Computed values

We ran r²SCAN on CsFeF₆ (cesium iron fluoride) (R-3m) (lattice parameters set to FrFeF₆ values) and found that its magnetic moment is 0.38 μB/atom.